- BaBiO3 [P-1], Pb substitutional on Bi (site 2 of 2), site fraction 1/6: vdW-DF2 density of states within about 0.4 eV of the Fermi energy 0.128 states/eV per atom
- Fe2CoPt5Ni4 [P1]: r²SCAN crystal density 14.60 g/cm^3, mean nearest-neighbor separation 2.517 Å, lattice parameter a 5.368 Å, b-axis lattice constant 5.866 Å, unit-cell parameter c 5.899 Å, average distance d_avg from Pt to the 12 nearest atoms 2.672 Å
- Li2FeBr4 [Cmmm], Ga substituting for Fe, 1 in 4: r²SCAN (remark: doubtful: the cell isn't fully relaxed) substitution energy 0.3 eV
- SrNiSn3 [I4mm], Zr substitutional on Sr, site fraction 1/5: r²SCAN lattice parameter a 4.749 Å, unit-cell parameter c 10.81 Å, mean dopant–neighbour distance over the 17 closest atoms 3.653 Å, atomic volume change ΔΩ/Ω0 -0.677 %